{"formula": "m-hafnium dioxide", "case": "(F_{O} + V_{O}) complex, on the O site with 4 Hf neighbours at a mean 2.20 Å and the O site with 3 Hf neighbours at a mean 2.08 Å, net spin 1 μB at charge +2 and 0 μB at charge +1, in a metastable form at charge +2", "xc": "r2SCAN meta-GGA", "remark": "the pair isn't bound at some charges; such energies were too low in their lab check", "vertical emission energy if radiative (electron capture at charge +2) [eV]": 0.97, "vertical photoionization energy (electron release from charge +1) [eV]": 2.84}